Calculations on Mg2ScPb (P4/mmm) (cell parameters taken from Mg2ScSn) with HSE06 yield a density of states within about 0.2 eV of the Fermi level of 0.300 states/eV per atom and a mean Fermi velocity of 7.817 10⁵ m/s.
With r2SCAN+SOC, we obtain for WPd2Ag (P4/mmm) a volume of 16 Å³ per atom.
Calculations on Sc3Pt2Al (Immm) (-2% biaxial strain parallel to (001)) with HSE06 yield a computed band gap of 0.0 eV.
Calculations on PtNiTe4 (P2/m) with r2SCAN+rVV10 yield a computed band gap of 0.0 eV.
Calculations on MnFe7N2 (I4/mmm) with PBEsol+SOC (remark: not the ground state) yield a net moment of 2.0 μB per atom.
With SevenNet-l3i5 (machine-learned potential), we obtain for W4GeSi7 (Pmm2) a shear modulus (Hill average) of 96.32 GPa, a Young's modulus (Hill average) of 251.8 GPa, a Poisson's ratio (Hill average) of 0.307, a longitudinal speed of sound in a polycrystal of 5.893 km/s, a transverse speed of sound in a polycrystal of 3.109 km/s and an elastic Debye temperature of 429.9 K.
With PET-OMat-S (machine-learned potential), we obtain for Y4Bi3Sb (Cmmm) a lowest optical phonon at the zone centre (negative if imaginary) of 49.47 cm⁻¹.
With r2SCAN, we obtain for BaSr2LaO4 (Cm) a mean distance from Ba to its 6 nearest neighbours of 2.766 Å and a mean distance from Sr to its 6 nearest neighbours of 2.610 Å.
With PET-OMat-S (machine-learned potential), we obtain for ZrTa2Rh9 (P-3m1) an energy of formation of -0.6 eV per atom.
Calculations on CaTiPt2Sn (I-4m2) with PBEsol yield a volume of 20 Å³ per atom.
Calculations on Al2NP (P3m1) (P = 3 GPa) with HSE06 yield a computed smallest direct gap of 0.255 eV.
With PBEsol, we obtain for InGa4As5 (I-4m2) a bulk modulus of 66 GPa.
With r2SCAN, we obtain for spinel CdAl2O4 (Fd-3m) (+3% shear strain between [110] and [001]) a lowest optical phonon at the zone centre (negative if imaginary) of 140.6 cm⁻¹, a mean electronic relative permittivity of 3.447 and a long-wavelength refractive index (mean over directions) of 1.857.
With SevenNet-l3i5 (machine-learned potential), we obtain for Sr2LaYAg2Se6 (Cm) an energy of formation of -1.5 eV per atom.
Calculations on Ga2Al3O8 (C2/m) (+2% biaxial strain parallel to (010)) with r2SCAN yield a lowest optical phonon at the zone centre (negative if imaginary) of 163.5 cm⁻¹.
Calculations on EuIrGe2 (R-3m) with MACE-MPA-0 (machine-learned potential) yield a shear modulus (Hill average) of 28.82 GPa, a Young's modulus (Hill average) of 76.51 GPa, an elastic constant C11 of 150.5 GPa, an elastic constant C12 of 79.50 GPa, an elastic constant C13 of 45.61 GPa and an elastic constant C33 of 78.07 GPa.
Calculations on SrHfO3 (Cmcm) (+3% biaxial strain in the (010) plane) with r2SCAN yield a lattice constant a of 8.374 Å, a lattice constant b of 8.070 Å, a lattice constant c of 8.429 Å, a density of 7.325 g/cm³, a mean distance to the nearest neighbour of 2.202 Å and a shortest distance from Hf to its first shell of neighbours of 2.055 Å. When unstrained SrHfO3 (orthorhombic perovskite, Pnma) is measured, the density is 7.6 g/cm³.
With PBEsol, we obtain for Pb3HgS2Te2 (P3m1) (cell parameters taken from Cd3HgS2Te2) (remark: without LO-TO splitting) a top optical phonon of 261 cm⁻¹.
Calculations on ReO3-type calcium hexafluorozirconate with HSE06+BSE yield a binding energy of the lowest direct exciton of 3.711 eV, an energy of the lowest bright exciton of 6.316 eV and a refractive index at 589 nm with excitons of 1.466.
With r2SCAN, we obtain for Ti2GaGe3 (Amm2) (+2.4% biaxial strain parallel to (001)) a volume of 16 Å³ per atom.
Calculations on In2GaPSb2 (P3m1) with r2SCAN+D3(BJ)-ATM yield a volume of 29 Å³ per atom.
Calculations on Ga5Al2SbAs6 (R3m) (+1% strain applied along the [11-20] axis) with HSE06 yield a computed smallest direct gap of 0.493 eV, an energy relative to the unstrained cell of 0.908 meV/atom and a uniaxial stress, positive in tension of 1.202 GPa.
With HSE06, we obtain for TiRuCN (Pmm2) (remark: doubtful: it includes the strain energy of another functional's geometry) an energy of formation of -0.2 eV per atom.
Calculations on Cu2BeSiS3Se (Cm) with PET-MAD-S 1.6+D3(BJ) (machine-learned potential) (remark: without LO-TO splitting) yield a top optical phonon of 572 cm⁻¹.